GaP, nearest-neighbor H_i–Va_Ga pair, charge -1, spin 1/2, about Cs symmetry, nucleus: H with 1 P at 1.42 Å, part of the defect, 2.98 Å from the atom with the most spin; DD-PBE0 on HSE06 geometries; isotropic hyperfine constant a of the ¹H nucleus: 0.49 MHz; electron–nuclear dipolar coupling A_dip of ¹H (A∥ = A_iso + 2A_dip): 2.08 MHz; integrated spin magnetization in the atom's Voronoi volume: 0.018 electrons
Si, nearest-neighbor Cu_i–Sn_Si pair, net spin 0 μB at charge +1 and 1 μB at charge 0; r2SCAN (remark: depends on the cell's size; from an extrapolated curve; such barriers missed their lab check, and real ones can be far lower); classical barrier for electron capture at charge state +1 (configuration-coordinate diagram): 0.28 eV
arsenic vacancy near the interface between Al2O3 and Ga-terminated GaAs(001), 7.6 Å into the GaAs from interface 1, the upper cation-terminated (001) face of GaAs against Al2O3, at a site bonded to 4 Ga; HISS (remark: one site in one model; the same calculation in HSE06 missed its lab check); U_eff = E(q+1) + E(q−1) − 2E(q) at q = +2: -0.25 eV; U_eff = E(q+1) + E(q−1) − 2E(q) at q = +1: 1.04 eV; U_eff = E(q+1) + E(q−1) − 2E(q) at q = 0: -0.06 eV
Tm:Hf0.5Zr0.5O2 in the antipolar Pbca phase, 6.25 cation% Tm, with compensating V_O on 1.56% of O sites, stress-free, one quasi-random Hf15Zr15Tm2O63 cell; r2SCAN (remark: not checked against measurements; 4f levels left out); computed electronic band gap (counting any defect levels): 4.0 eV
hydroxylated anatase TiO2(001), with 4.7 terminal OH per nm², O atom (bonded to O and 3 Ti of the surface) of adsorbed atomic O, coverage 0.78 per nm²; r²SCAN ΔSCF on r²SCAN+rVV10 geometries (remark: the real surface's full reconstruction is left out; a bond of the surface opens); O 1s XPS shift due to initial-state effects, measured from the substrate's own peak: 2.22 eV
amorphous In-Zn oxide (In:Zn = 1:5), O atom (bonded to 1 In and 3 Zn; 3.96 Å from the defect) at an O vacancy holding one H (charge -1; as H on metal; the missing O was bonded to 1 In and 3 Zn; nearest metals Zn at 1.9 Å, Zn at 2.0 Å, Zn at 2.1 Å, In at 2.6 Å and Zn at 3.1 Å); HSE06 on r²SCAN geometries (remark: such values missed their lab check; a learned potential made the glass; metals trap two of the electrons, and in HSE06 such forms are almost never as stable as charge +1); ¹⁷O NMR quadrupolar coupling parameter C_Q: 1.82 MHz
α-cristobalite SiO2(101) with 4.9 single silanols per nm², band of the Si-O stretch of O bonded to Hf and Si (mixed with the Hf-O stretch of O bonded to Hf and Si; one mode per cell) at the reacting site before the step O-HfI3* + H2S → O-HfI2(SH)* + HI (earlier: HfI4 binds at O-H and loses I as HI), 1.6 nm² cell; r²SCAN+rVV10; average length of the bonds undergoing the stretching vibration: 1.622 Å; k∥ (Cartesian, interatomic, along the bond): 22.3 eV/Å²; relative contribution of the named vibration to the band: 51 %
polar orthorhombic Hf0.5Zr0.5O2 (space group Pca2_1) with 3.12% of the cations replaced by Ba and 3.12% by W, stress-free, one quasi-random Hf15Zr15BaWO64 cell, single domain, axis 1 the long one and 3 along the polarization as counted from fluorite; r2SCAN (remark: not checked against measurements); 33 component of the piezoelectric strain tensor d: -2.7 pm/V; 31 component of the piezoelectric strain tensor d: -11.6 pm/V; 32 component of the piezoelectric strain tensor d: -1.2 pm/V; 15 component of the piezoelectric strain tensor d: -6.5 pm/V; 24 component of the piezoelectric strain tensor d: 8.2 pm/V; piezoelectric strain coefficient d33,f of a laterally clamped film, along c: -5.44 pm/V
a Ge dangling bond (backed by three Ge) near the interface of SiO2 on Ge(001), 1.1 Å into the Ge from interface 2, total charge +1, reaction: Ge-H + H on an anion → bare Ge + H2; HISS (remark: one path at one site in one model; the reactants have a lower arrangement; not checked against measurements); reactant-state energy measured from the separated neutral dangling bond, H2 in vacuum and a hole at the valence band maximum of germanium: -0.45 eV
beta-Ga2O3, nearest-neighbor Fe_Ga–Al_Ga pair, charge 0, spin 5/2, on the Ga site with 6 O at a mean 2.00 Å and the Ga site with 6 O at a mean 2.00 Å, about C1 symmetry, nucleus: O with 2 Ga at 1.87 to 2.01 Å, 1 Al at 2.00 Å and 1 Fe at 2.13 Å, 2.13 Å from the atom with the most spin; r²SCAN on HSE06 geometries (remark: in a test radical the isotropic part was over 25% off the all-electron value); isotropic hyperfine interaction with the oxygen-17 nucleus: -10.6 MHz; anisotropic ¹⁷O hyperfine coupling constant b (A∥ = a + 2b): -2.79 MHz
a-InGaO (In:Ga = 1:2), O atom (bonded to 1 In and 2 Ga; 3.78 Å from the defect) at an O vacancy (charge 0; the missing O was bonded to 1 In and 2 Ga; nearest metals Ga at 1.7 Å, In at 1.8 Å, Ga at 2.4 Å, Ga at 3.4 Å and Ga at 3.4 Å); r2SCAN (remark: not checked against measurements; a learned potential made the glass; it may ionize in a larger cell; with the core hole its sign may differ); O 1s binding energy shift in the initial-state approximation, relative to the O mean in the pristine film: -0.34 eV; initial-state O 1s core-level shift (CLS) from the same atom's binding energy in the pristine structure: -0.21 eV
a-InZnO (In:Zn = 5:1), O atom (bonded to 4 In; 3.02 Å from the defect) at an O vacancy (charge 0; the missing O was bonded to 2 In and 1 Zn; nearest metals In at 1.2 Å, In at 2.1 Å, Zn at 2.2 Å, Zn at 3.1 Å and In at 3.4 Å); r2SCAN (remark: such values missed their lab check; a learned potential made the glass); ¹⁷O NMR quadrupolar coupling parameter C_Q: 1.77 MHz; EFG tensor asymmetry: 0.65
bare Nb(110), reaction SiH4 → SiH3* + H* (dissociative adsorption), 1.23 nm² cell; r²SCAN+rVV10; ΔZPE of reaction (separated reactants → product): -0.02 eV
HF-induced splitting of Si(GeH3)(OH)2-GeH3 (SiGe model cluster) at its Si–Ge bond under aqueous conditions, no further explicit waters, etchant at 1 mol/L, direct path with no adduct; DLPNO-CCSD(T)/CBS//B3LYP-D4 plus ωB97M-V/SMD solvation (remark: this method missed its lab check; the change with temperature is unreliable; ωB97M-V's barriers for Ge and SiGe are far above those from measured etch rates); log10 of the pseudo-first-order Eyring rate constant per bond in s⁻¹ at 80 °C and 1 mol/L etchant: -13.6
amorphous In-Ga-Zn-O (In:Ga:Zn = 1:3:6), O atom (bonded to 4 Zn; 3.49 Å from the defect) at an O vacancy with one H 2.5 Å away (charge -1; as H on metal; the missing O was bonded to 1 Ga and 2 Zn; the metals nearest to the vacant site are Zn at 1.3 Å, Ga at 1.7 Å, Ga at 2.8 Å, Zn at 2.9 Å and Zn at 3.4 Å); LAK on r²SCAN geometries (remark: such values missed their lab check; a learned potential made the glass; metals trap two of the electrons, and in HSE06 such forms are almost never as stable as charge +1); ¹⁷O NMR quadrupolar coupling parameter C_Q: 0.76 MHz
amorphous In-Ga-Zn-O (In:Ga:Zn = 1:1:2), O atom (neighbours Ga at 1.86 Å (which has 4 O), Ga at 1.89 Å (3 O), Zn at 1.91 Å (4 O); 3.02 Å from the defect) at an O vacancy holding one H (charge 0; as H on metal; the missing O was bonded to 1 In, 1 Ga and 1 Zn; nearest metals In at 2.0 Å, Zn at 2.2 Å, Ga at 2.4 Å, Zn at 3.1 Å and Zn at 3.2 Å); LAK on r²SCAN geometries (remark: not checked against measurements; a learned potential made the glass; it may ionize in a larger cell; this form is never the stable one in HSE06); ¹⁷O isotropic hfcc: -53.7 MHz; ¹⁷O hyperfine tensor eigenvalue closest to zero: -46.8 MHz; ¹⁷O hyperfine coupling Ayy (intermediate-magnitude principal value): -47.0 MHz; principal value of A(¹⁷O) with the largest magnitude: -67.5 MHz